Calculated properties

| compound | symmetry | system | theory | remark | ω_max(Γ) [cm^-1] |
|---|---|---|---|---|---|
| Sn5Si2C | P3m1 | at 8 GPa | DFT-HSE06 | without LO-TO splitting | 753 |
| Ga4PAsSb2 | R3m, rhombohedral | at 3 GPa | DFT-PBEsol | without LO-TO splitting | 361 |
| ZnSiN2 (zinc silicon nitride) | R3m, rhombohedral | - | rev-vdW-DF2 | without LO-TO splitting | 982 |
| Mg6NiPtPd4 | I4/mmm, tetragonal | +0.8% axial strain in the [001] direction | DFT-r2SCAN | without LO-TO splitting | 329 |
| KSbO2 | C2/c | - | PET-OMAD-S (machine-learned potential) | without LO-TO splitting | 570 |
| NbNi2 | P6/mmm, hexagonal | - | BEEF-vdW | without LO-TO splitting | 265 |
| BaAg2Te2 | P-3m1, trigonal | - | PET-OMat-S (machine-learned potential) | without LO-TO splitting | 113 |
| Nb2Mn3Sn | R-3m, rhombohedral | - | DFT-r2SCAN | without LO-TO splitting | 376 |
| Rh3NiGa2 | P-3m1, trigonal | +2.25% shear deformation between [0001] and [11-20] | DFT-r2SCAN | without LO-TO splitting | 244 |
| SiS (silicon monosulfide) | Cmc21, orthorhombic | +2% (010) biaxial strain | r2SCAN+D3(BJ) | without LO-TO splitting | 582 |
| La2PtCuC | P4/mmm, tetragonal | - | DFT-PBEsol | without LO-TO splitting | 844 |
| Ba2Pd3P | Pmm2, orthorhombic | - | PET-OMat-S (machine-learned potential) | without LO-TO splitting | 294 |
| NaSbS2 (sodium antimony disulfide) | Pm, monoclinic | - | DFT-PBEsol | without LO-TO splitting | 342 |
| antiperovskite Gd3AlC | - | -2.4% (001) biaxial strain | SevenNet-0 (machine-learned potential) | without LO-TO splitting | 465 |
| CaCo2BP | I4mm, tetragonal | - | DFT-PBEsol | without LO-TO splitting | 534 |
| Ni3C (nickel carbide) | R-3c, rhombohedral | +1.2% (0001) biaxial strain | DFT-r2SCAN | without LO-TO splitting | 682 |
| MgScSi2 | P4/mmm, tetragonal | same cell size and shape as MgScGe2 | MACE-MPA-0 (machine-learned potential) | without LO-TO splitting | 245 |
| Hg2Zn3Se4Te | R3m, rhombohedral | - | DFT-r2SCAN | without LO-TO splitting | 229 |
| Ga3Al2NSb4 | R3m, rhombohedral | - | PET-OMAD-S (machine-learned potential) | without LO-TO splitting | 576 |
| Au5Ag | P-62m, hexagonal | +2.25% shear deformation between [0001] and [11-20] | EAM (force field) | without LO-TO splitting | 140 |
| WSeCl4 | P-1 | on the lattice of WSCl4 | r2SCAN+D3(BJ) | without LO-TO splitting | 388 |
| LaRh2In2B | P4/mmm, tetragonal | same cell size and shape as LaCo2In2B | DFT-PBEsol | without LO-TO splitting | 586 |
| GeI2 (germanium diiodide) | P3m1, trigonal | - | DFT (LDA) | without LO-TO splitting | 196 |
| Y2AsN | P4/mmm, tetragonal | at 10 GPa | DFT-PBEsol | without LO-TO splitting | 331 |